Simulation summary

Crystal, Symmetry, Case, Functional, Remark, Result
Y5Ge2O12, #12, (11-2) surface, DFT (r2SCAN), "on (11−2), nearest to O and Y", barrier to splitting adsorbed H2 in r2SCAN 0.35 eV; barrier to splitting gaseous H2 in r2SCAN 0.23 eV; transition-state energy for splitting H2 in r2SCAN 0.23 eV
FeB-type TiSi, Pnma, dilute Ag solute, DFT (r2SCAN), -, heat of solution of Ag 2.00 eV; heat of solution of Ag at saturation 2.00 eV; change of volume by one atom of Ag 8.2 Å³